DFT results

Task: estimate the r²SCAN result for the substitutional-interstitial Al-N pair (Al on the Rh site) in rhodium [Fm-3m] (supercell of 108 sites, pair distance 2.08 Å, 4 shared host neighbours, N with 5 neighbouring Rh).
Answer: minimum N-Rh distance 1.97 angstrom